First-principles data

- ⅔ H + ⅓ OH on the Si face of 3C-SiC(111) at +2% strain: LDA grafting energy -0.293 eV per site
- (2/3 CH3 + 1/3 SiH3)/Ge(111) (ε = −1%): GGA-PBEsol grafting energy 0.273 eV per site
- +3% strained diamond (111) with a mixed 2:1 H/CH3 termination: GGA-PBEsol grafting energy 0.324 eV per site
- I on Si(111) at +1% strain: GGA-PBEsol grafting energy -0.539 eV per site